First-principles data

## Ti4GaC2As (11-20) [No. 187], d_slab = 6.2 Å
HSE results
density of states within about 0.2 eV of the Fermi level: 0.366 states/eV per atom

## Zr4NbC5 [No. 166], nitrogen-for-carbon substitution (N_C) (site 1 of 3), 5% N-doped
PBEsol+DMFT results
largest lasting moment of a d shell in the paramagnet: 0.089 μB
largest instantaneous moment of a d shell: 1.648 μB